DFT (PBEsol) gives the (001) surface of Mn5Co6Si (Immm) (17.8 Å film) a net spin moment of 1.73 μB per atom.

hybrid DFT (HSE06) gives the (100) surface of CoNi3 (Imm2) (6.1 Å film) (remark: doubtful: the run may have ended in a false, metastable or unconverged electronic or spin state) a net spin moment of 1.16 μB per atom.

PBEsol+SOC gives the (101) surface of CeRuAsO (P4/nmm) (7.2 Å film) a net spin moment of 0.08 μB per atom.

DFT (r2SCAN) predicts that a (110)-oriented film of Co5Pt4 (~11 Å slab cut parallel to {100} of the cubic parent structure, with Cu occupying the outermost Co sites) has a net spin moment of 1.05 μB per atom.

DFT (PBEsol) predicts that a (001)-oriented film of Mn4Al3 (~10 Å slab cut parallel to {100} of the cubic parent structure, with Cd occupying the outermost Al sites) has a net spin moment of 0.12 μB per atom.

DFT (PBEsol) predicts that TaCo2Ni (100) (I-4m2, no. 119) (7.2 Å thick film) has a net spin moment of 0.38 μB per atom.

DFT (PBEsol) predicts that Ta5Mn4Rh (101) (P4/mmm, no. 123) (11.8 Å thick film) (remark: doubtful: two programs disagree under PBEsol) has a net spin moment of 0.17 μB per atom.

DFT (LDA) gives Fe4PtNi (Pmmm) a net spin moment of 1.90 μB per atom.